DFT results

When LaTi7Ni4 (space group Imm2, no. 44) (far configuration) is calculated with r²SCAN+SOC, the density of states within about 0.4 eV of the Fermi level is 1.364 states/eV per atom.

When the point defect Bi_Se (site 3 of 6) in In5Ga3Te2Se6 (space group P1, no. 1) (1 out of 12) is calculated with vdW-DF-cx (remark: doubtful), the net spin moment of the cell is 0.331 μB and the largest spin moment on one atom is 0.138 μB.

When the point defect v_Au^{0} (site 4 of 4) in Au3CuSn4 (space group P-3m1, no. 164) (supercell of 48 atoms) is calculated with PBEsol+D3(BJ), the density of states within about 0.4 eV of the Fermi level is 0.371 states/eV per atom.

We ran DFT-HSE06 on the point defect Si_i^{0} in PdSi2P3 (space group Imm2, no. 44) (30-atom cell, chemical potentials of the pure elements) (remark: doubtful: it includes the strain energy of another functional's geometry) and found that its formation energy is 2.50 eV.